{"compound": "fluorine interstitial in melt-quenched amorphous InGaZnO4 (270 K/ps)", "system": "site mean", "method": "HISS + transition-state theory with r²SCAN prefactors", "remark": "a learned potential made the glass; not checked against measurements; a lower hop is often missed; one hop doesn't show how mobile it is", "log10(rate/s⁻¹) of the lowest-barrier F hop to a new site, q = -1, T = 100 °C": -0.5, "log10(rate/s⁻¹) of the lowest-barrier F hop to a new site, q = -1, T = 250 °C": 3.3, "log10(rate/s⁻¹) of the lowest-barrier F hop to a new site, q = -1, T = 400 °C": 5.5}